Calculated properties

crystal	space group	system	method	remark	result
α-tin(II) oxide	-	point defect H_i, charge +1, atom: O with 1 H at 0.99 Å and 3 Sn at 2.24 to 2.34 Å, 1.0 Å from the defect	r2SCAN ΔSCF	such values missed their lab check	binding-energy shift of the O 1s photoemission peak from its position in the defect-free material 1.58 eV; initial-state contribution to the O 1s core-level shift relative to the perfect crystal 0.98 eV; final-state relaxation contribution to the O 1s BE shift from the perfect-lattice value 0.60 eV
Al8Mo3	C2/m	Mo vacancy, the 4i Mo site, cell with β = 101°	LAK + defect scattering theory	not checked against measurements; only the initial slope, as a whole at.% may add far less; may not be converged with the cell's size	isotropic average of the dilute-limit defect resistivity per at.% 16400 μΩ cm per at.%
HfZrO4	Pc	Cu on Hf's site, net spin 1 μB at charge -2 and 0 μB at charge -3	r²SCAN	one vibration describes it poorly; such barriers missed their lab check, and real ones can be far lower	height of the crossing point above the initial-state minimum in the configuration coordinate diagram, electron capture at q = -2 0.13 eV; Marcus barrier for conduction-band electron capture by the -2 charge state 0.01 eV
alpha-Al2O3	R-3c	Si migration by the vacancy mechanism, path: the lowest for long-range travel within one plane, on Al's site, paired with a vacancy of Al, charge -2	GGA-PBEsol	not checked against measurements	ΔP_min, lowest principal value of the transition-state elastic dipole tensor less the orientational average of the ground-state one (P > 0 for expansion) -2.9 eV; ΔP_2 (ΔP_1 ≤ ΔP_2 ≤ ΔP_3), principal values of the saddle-point elastic dipole minus the orientation-averaged ground-state dipole, positive = expansive 9.0 eV; highest principal value of the activation elastic dipole tensor (saddle point minus orientation-averaged ground state, positive for expansion) 13.4 eV
cubic carbon (C)	Fd-3m	point defect Cr_i	r2SCAN with HSE06 band edges	a lower state may be missing	maximum stable charge state 2 e
4H-carborundum	P63mc	point defect Cr_Si, 4H polytype, charge -2, spin 2, on the quasi-cubic site of Si, about C3v symmetry	HSE	-	total spin population on the C atoms 0.21 electrons; total spin population on the Cr atoms 3.40 electrons; total spin population on the Si atoms 0.40 electrons
amorphous In-Ga-Zn-O (In:Ga:Zn = 1:3:2)	-	O atom (bonded to 1 In, 1 Ga and 1 Zn at 1.83 to 2.06 Å), quenched sample no. 3, free of defects	r2SCAN with semicore states	such values missed their lab check; a learned potential made the glass	¹⁷O C_Q 4.72 MHz
a-Si3N4 with 4.3 NH2/nm² and 4.3 NH/nm²	-	WCl5 adsorbed on a full inhibitor layer of acetylacetone (enol) (bound by Hacac + NH2* → C5H7O2* + NH3; 3.4 per nm²), less one molecule per cell,, surface cell area 1.16 nm²	rev-vdW-DF2//r2SCAN+rVV10	not checked against measurements; one patch of a glass that a learned potential made; the slab has a lower form	molecular adsorption energy, E(surface + molecule) − E(surface) − E(molecule) -1.63 eV
slab model of the monoclinic ZrO2 (111) surface (P21/c, free-standing, 5 cation layers)	-	4 O replaced by 2 F apiece on each surface per 49 Å² cell	one-shot HSE06 on r2SCAN+rVV10 orbitals and geometries	not checked against measurements; the k-mesh can miss a band edge	E_vac − E_VBM averaged over both surfaces 10.57 eV; EA (average of both surfaces) 5.09 eV; calculated energy band gap (counting any surface states) 5.48 eV
Pca2_1 ZrO2 with 12.5 cat.% Y filling consecutive cation layers one by one along the a axis and compensating V_O on 3.12% of O sites	-	no applied stress, Zr28Y4O62 supercell, polarization reversed uniformly by way of the tetragonal phase	GGA-PBEsol	the same calculation in r2SCAN+rVV10 missed its lab check; the polar phase is strongly distorted; includes an atom's hop to another site; real films switch at far lower fields	ideal coercive field from the steepest point of the switching energy profile, forward 6.9 MV/cm; intrinsic coercive field from max. dE/dP along the path, backward switching 6.8 MV/cm
the reaction 3 Pt(MeCp)(CH3)3(g) + SiHCl3(g) → Pt3Si(s) + 3 cyclo[C(CH2)CHCHCHCH](g) + 2 C2H4(g) + 5 CH4(g) + 3 HCl(g)	-	-	rev-vdW-DF2	this method missed its lab check, putting depositions too far uphill	reaction energy (electronic) -0.92 eV; Δ_rG at 200 °C, p_i = 1 bar for every gas -7.12 eV; Δ_rG at 300 °C, p_i = 1 bar for every gas -8.27 eV; Δ_rG at 400 °C, p_i = 1 bar for every gas -9.40 eV
HCHO(ads) → CH2(ads) + O(ads) on RhAl(110) with mixed Al/Rh termination	-	-	harmonic transition-state theory on rev-vdW-DF2	this method missed its lab check on barriers	log10(k_f/s⁻¹) at 200 °C 8.1; log10(k_f/s⁻¹) at 300 °C 9.0; log10(k_f/s⁻¹) at 400 °C 9.6; base-10 logarithm of the per-site reverse rate constant in s⁻¹ at 300 °C and unit coverages 4.7; log10 of the reactive sticking coefficient at 300 °C 0.0
Si(100)-2×1 fully covered by F-Si-Si-F dimers	-	one impact of a neutral 15 eV Ar atom, incident along the normal, on a line that passes 1.31 Å from Si 2.5 Å below the top and 0.63 Å from Si 3.9 Å below the top, slab at 0 K, depths below the host's highest atom, negative above it	r2SCAN molecular dynamics	one trajectory, not a mean	ΔPE at 1.3 fs -0.02 eV; ΔPE at 8.9 fs 0.07 eV; ΔPE at 16.6 fs 0.46 eV; ΔPE at 24.4 fs 1.12 eV; ΔPE at 32.5 fs 1.07 eV; ΔPE at 40.5 fs 0.95 eV
SiOCH model surface of methylated a-SiO2 (2.8 Si-CH3/nm², 1.4 OH/nm²)	-	reaction [C4H10O3P]* + Ru(chd)(CO)3 → [C4H10O3P]Ru(chd)(CO)2* + CO (Ru(chd)(CO)3 = tricarbonyl(1,3-cyclohexadiene)ruthenium) at a full inhibitor layer of butylphosphonic acid (bound by BuPO3H2 + OH* → PC4H10O3* + H2O; 0.7 per nm²), surface cell area 1.45 nm²	r2SCAN+rVV10	an unconfirmed saddle; one patch of a glass that a learned potential made; the slab may have a lower form	Bader charge of the reacting O atom at the transition state -1.51 e; Bader charge of the reacting Ru atom at the transition state 0.70 e; Bader charge of the reacting C atom at the transition state 1.10 e
cubic elemental rhodium (Rh)	Fm-3m	unsupported (111) film with a thickness of 0.66 nm, made, slab of 3 atomic layers, ordered F adlayer (8 atoms/nm²) on the top surface, 300 K, transport along [1-21]	PBEsol on rescaled r2SCAN geometries	not checked against measurements	conductance per unit width in the ballistic limit (Fermi energy shifted by -0.2 eV) 14.6 G₀/nm; conductance per unit width in the ballistic limit (Fermi energy shifted by -0.1 eV) 15.0 G₀/nm; conductance per unit width in the ballistic limit (Fermi energy shifted by +0.1 eV) 13.3 G₀/nm; conductance per unit width in the ballistic limit (Fermi energy shifted by +0.2 eV) 14.1 G₀/nm
tetragonal Hf-Ga compound HfGa2	I41/amd	relaxed using the r2SCAN functional	r2SCAN + spin-orbit coupling	-	ballistic conductance per unit area across the (001) plane 0.305 ×10¹⁵ S/m²; ballistic conductance per unit area across the (100) plane 0.432 ×10¹⁵ S/m²; ballistic conductance per unit area across the (110) plane 0.444 ×10¹⁵ S/m²; ballistic conductance per unit area across the (101) plane 0.429 ×10¹⁵ S/m²; ballistic conductance per unit area across the (111) plane 0.443 ×10¹⁵ S/m²